First-principles data

DFT (r2SCAN) predicts that a dilute Sc impurity in tetragonal FeSi2 (remark: it replaces Si; with a chemical potential of -0.09 eV for the replaced atom) has a solution energy relative to the elemental solute of 0.36 eV.
r2SCAN with HSE06 band edges gives promethium at the calcium position (Pm_Ca) in CaBi6V4O20 (calcium bismuth vanadium oxide) (P-1) (remark: further charges may be stable) a full width at half maximum of the emission band at 300 K for hole capture at charge 0 of 0.68 eV.
r2SCAN+rVV10 with HSE06 band edges gives Ho on Cu's site in KCu2NbSe4 (Ama2) (site 4b at 0.25 0.39 0.25) a free-to-bound emission linewidth at 300 K (electron capture in charge state +2) of 0.29 eV.
DFT (r2SCAN) gives rock-salt NpP(100) surface (outermost layer NpP, subsurface NpP) a surface energy σ of 0.90 J m⁻².
r2SCAN with HSE06 band edges predicts that a phosphorus-site vacancy (V_P) in chalcopyrite MgSiP2 (I-42d) has an acceptor level (-/0) above E_v of 1.55 eV and an acceptor level (-/0) below E_c of 0.45 eV.
r2SCAN+U gives orthorhombic perovskite ScCrO3(001) surface (outermost layer O, subsurface 2 O and Sc) an energy of occupied surface states above the valence band maximum of 0.22 eV, a depth of empty surface states below the conduction band minimum of 0.93 eV and an isotropic part of the surface stress tensor (positive for tension) of 4.6 N/m.
DFT (r2SCAN) gives a dilute Si impurity in cubic perovskite SrNbO3 (Pm-3m) (remark: it replaces Nb; with a chemical potential of -0.12 eV for the replaced atom) a solution energy relative to the elemental solute of 0.89 eV.
r2SCAN+rVV10 with HSE06 band edges gives tungsten at the niobium position (W_Nb) in Au3NbTe4 (gold niobium telluride) (P-43m) (Δμ at the growth limit of lowest defect ΔH_f) a formation energy with the Fermi level at midgap of 1.60 eV.
r2SCAN with HSE06 band edges gives Al vacancy in AgZn2AlSe4 (I-42m) (remark: further charges may be stable) a zero-phonon line energy E_ZPL for capture of an electron by the defect with charge 0 of 1.44 eV, a Franck–Condon shift for electron capture at charge 0 of 1.62 eV, a mean phonon energy E_ph for capture of an electron by the 0 charge state of 18 meV, a lower bound to the Huang-Rhys S factor for electron capture at a centre in charge state 0 of 88.4 and a classical activation energy for non-radiative electron capture by a centre of charge 0 of 0.01 eV.
hybrid DFT (HSE06) gives fluorine at the selenium position (F_Se) in MgAl2Se4 (magnesium aluminum selenide) (R-3m) (6c site (0, 0, 0.3)) (remark: further charges may be stable) a transition level (-/+) above E_v of 1.92 eV and a transition level (-/+) below E_c of 0.16 eV.
DFT (r2SCAN) gives stannite-type Cu2HgSnSe4(110) surface (outermost layer HgSnSe2, subsurface Cu2Se2 and, on the other side, outermost layer Cu2Se2, subsurface HgSnSe2) an averaged surface energy E_surf of 0.39 J m⁻² and a half the trace of the mean surface stress tensor (tensile positive) of 0.6 N/m.
DFT (r2SCAN) predicts that a (101) slab of CaSc4Pd5 intermetallic (P4/mmm) (outermost layer Sc, subsurface Pd) has an isotropic part of the surface stress tensor (positive for tension) of 0.7 N/m.